First-principles data

| Compound | Symmetry | System | Method | Remark | Result |
|---|---|---|---|---|---|
| bixbyite In2O3 | Ia-3 | vacancy of O, charge 0 | r2SCAN | this charge is never the stable one in HSE06; the vacancy's electrons may be shared out unevenly | Bader charge of In (one atom 2.1 Å from the defect's centre) 1.52 e; Bader charge of In (one atom 2.2 Å from the defect's centre) 1.67 e; Bader charge of In (mean over 2 atoms 2.3 Å from the defect's centre) 1.75 e; Bader charge of O (mean over 3 atoms 2.7 Å from the defect's centre) -1.27 e; Bader charge of O (one atom 2.8 Å from the defect's centre) -1.27 e; Bader charge of O (one atom 2.9 Å from the defect's centre) -1.28 e |
| pristine surface of amorphous InGaZnO4 | - | surface In atom (bonded to 4 O, and to Cl of the adsorbate; 1.2 Å below the adsorbate-free surface's top heavy atom) beside intact adsorbed MoO2Cl2, coverage 0.86 per nm² | r2SCAN on r2SCAN+rVV10 geometries | one small patch, and a learned potential made the glass; partly dissociated, with a bond stretched by over 18%; at best metastable, as a reacted form is lower | Bader charge of In (ground state) 1.85 e; Bader charge of In (with the core hole, counting its charge) 2.27 e |